Calculated properties

According to PBEsol on HSE06 bands with spin–orbit coupling, 2H-MoTe2 (P63/mmc) (-1% uniaxial strain along [0001]) has a μ_n (⊥ stress, avg., 300 K) of 151.1 cm²/Vs, a directionally averaged hole mobility at room temperature of 84.94 cm²/Vs, a μ_h along the stress axis at room temperature of 51.34 cm²/Vs and an average hole mobility perpendicular to the stress at room temperature of 101.7 cm²/Vs. According to PBEsol on HSE06 bands with spin–orbit coupling, Al2AsP (#115) (-2.4% uniaxial strain along [001]) (remark: doubtful) has a μ_n (⊥ stress, avg., 300 K) of 553.1 cm²/Vs and a μ_h along the stress axis at room temperature of 288.1 cm²/Vs.